Computed values

| Compound | Space group | Case | Theory | Calculated band gap Eg [eV] |
|---|---|---|---|---|
| monoclinic LuMnOTe2 | C2/m | - | HSE | 0.00 |
| Hf4PbC2As | P-6m2 | - | LDA | 0.00 |
| LaH2Br | R-3m | on the lattice of LaH2I | DD-r2SCANH | 4.04 |
| TaTiSe4 | P2/m | - | LDA | 0.00 |
| monoclinic Cr2Nb2C3 | C2/m | - | BLYP | 0.00 |
| orthorhombic Hf6Co4Cu5Au | Amm2 | under uniaxial strain of -1.6% in the [001] direction | HSE | 0.00 |
| CH6F6N3Sb | R-3m | - | r2SCAN+D3(BJ) | 3.60 |
| hexagonal KCoO2 | P63/mmc | - | LDA (VWN) | 0.83 |
| tetragonal KZn4Bi3 | P4/mmm | - | HSE | 0.00 |
| cubic Pt7Pd | Fm-3m | +0.75% (001) biaxial strain | HSE | 0.00 |
| monoclinic Ti2Ta2Nb2C3 | C2/m | under uniaxial strain of +1.5% in the [100] direction | LDA | 0.00 |
| Zr4SnSe10 | C2/m | - | HSE06+D3(BJ) | 0.77 |